Calculated properties

[PBEsol] scandium trialuminide (Pm-3m), randomly placed Ni atoms on Al sites, 12.0 defects per 100 lattice sites, i.e. 16% of the Al sublattice: minimum interatomic distance r_min for Ni-Ni pairs = 2.74 Å, minimum interatomic distance r_min for Ni-Sc pairs = 2.58 Å, minimum interatomic distance r_min for Ni-Al pairs = 2.51 Å, minimum interatomic distance r_min for Sc-Sc pairs = 3.65 Å, minimum interatomic distance r_min for Sc-Al pairs = 2.71 Å, minimum interatomic distance r_min for Al-Al pairs = 2.67 Å